{"compound": "GaSiCl3", "space_group": "P2/m", "method": "r2SCAN+rVV10", "net magnetization [Bohr magnetons per atom]": 0.00}
{"compound": "ScReC2", "space_group": "Pnma", "method": "r²SCAN", "net magnetization [Bohr magnetons per atom]": 0.00}
{"compound": "Fe3Co8Be2Si3", "space_group": "Pm-3m", "method": "r²SCAN", "net magnetization [Bohr magnetons per atom]": 1.00}
{"compound": "laurionite (lead hydroxychloride)", "method": "r2SCANh", "net magnetization [Bohr magnetons per atom]": 0.00}